r2SCAN run on HoZn2 (No. 74), (101) surface, 2 Zn termination above Ho finished: tensile surface stress averaged over directions = 0.9 N/m
r2SCAN run on MoSi2-type Ti2Zn (I4/mmm), (101) surface, ending in Ti over Zn finished: tensile surface stress averaged over directions = 4.1 N/m
r2SCAN+rVV10 run on Ba2InSbSe5 (No. 36), (010) surface, Se termination above Se finished: tensile surface stress averaged over directions = 0.4 N/m
r2SCAN run on Cu3AlSe4 (No. 121), (101) surface, a half-occupied layer of Cu termination above Se, Cu, Se and Al finished: tensile surface stress averaged over directions = 0.2 N/m
r2SCAN run on B-Nb2O5 (No. 15), (111) surface, O termination above O and O finished: tensile surface stress averaged over directions = 1.5 N/m
r2SCAN run on Sc2In (P63/mmc), (10-10) surface, ending in half a plane of Sc over ScIn finished: tensile surface stress averaged over directions = 0.6 N/m
r2SCAN run on Ti6Si2B (No. 189), (10-10) surface, Ti termination above Si finished: tensile surface stress averaged over directions = 0.7 N/m
r2SCAN+rVV10 run on ordered Ga0.5Al0.5Sb (No. 115), (001) surface, a half-occupied layer of Ga termination above Sb finished: tensile surface stress averaged over directions = 0.3 N/m